DFT results

rev-vdW-DF2 run on low-cristobalite SiO2(101) (single-silanol coverage: 4.9 nm⁻²), band of the bend of OH bonded to La (one mode per cell) at the reacting site before the step La-O-H* + Hf(NMe2)4 → La-O-Hf(NMe2)3* + HNMe2 (earlier: LaCp3 binds at O-H and loses Cp as CpH, then H2O replaces the grafted group's Cp with OH, releasing CpH (twice)), lateral cell size 1.6 nm² (remark: not checked against measurements; other bonds also changed, which the equation doesn't show; less sure, as it couples to atoms that were held) finished: infrared intensity (per cell, field normal to the surface) = 7.2 km/mol